First-principles data

compound, system, theory, remark, "relative energy of interstitial O, referenced to the most stable O state there [eV]"
O diffusion along the metastable form of the coincidence interface of Mo(110) with two sheets of graphene, "matched at 16:22 surface cells, rotated by 6.2°, graphene strained by -0.1% and -2.6%", RPBE+D4, the same calculation in r2SCAN missed its lab check; an idealized interface; some host atoms leave their sites in the lowest form; its electronic state is unsure; its dispersion energy is unsure; the clean interface may be only metastable, 0.00